Li$_{2}$NiH$_{4}$ (space group I4/mmm, No. 139)
functional: DFT (r2SCAN)
formation energy from the elements: -0.3 eV/atom